V3Cr (P4/mmm); DFT-r2SCAN (remark: without LO-TO splitting); top optical phonon 302 cm⁻¹
MgYSn2 (P4/mmm, No. 123), +1.5% shear strain between [001] and [110]; DFT-r2SCAN (remark: without LO-TO splitting); top optical phonon 208 cm⁻¹
CuHfN2 (P3m1, No. 156); DFT-PBEsol (remark: without LO-TO splitting); top optical phonon 650 cm⁻¹
Fe2Si (P-3m1, No. 164), +1.5% shear strain between [0001] and [11-20]; DFT-PBEsol (remark: without LO-TO splitting); top optical phonon 377 cm⁻¹